rearranged form of bare monoclinic HfO2(001), recoil ejection of O from the surface, 10.43 eV O recoil perpendicular to and away from the surface, outermost site, 2 O–Hf surface bonds, cell area 1.06 nm², 0 K, one run
functional: r2SCAN molecular dynamics
m(O) within the atomic spheres at t = 4.94 fs: 0.00 μB
m(O) within the atomic spheres at t = 10.77 fs: 0.00 μB
m(O) within the atomic spheres at t = 17.06 fs: 0.70 μB
m(O) within the atomic spheres at t = 26.51 fs: 1.06 μB
m(O) within the atomic spheres at t = 38.19 fs: 1.22 μB
m(O) within the atomic spheres at t = 52.41 fs: 1.33 μB

amorphous InGaZnO$_{4}$ with a low mass density of 5.24 g cm⁻³, Ga atom (bonded to 4 O; 3.80 Å from the defect) at interstitial H (charge -1; as H on metal; nearest metals Zn at 1.7 Å, Zn at 1.8 Å, In at 3.1 Å, In at 3.4 Å and Zn at 3.7 Å)
functional: r²SCAN
remark: such values missed their lab check; a learned potential made the glass; the structure isn't a minimum in HSE06; usually not the lowest form at this charge; includes a lasting rearrangement of the glass
C_Q(⁷¹Ga): -12.6 MHz
quadrupolar asymmetry: 0.41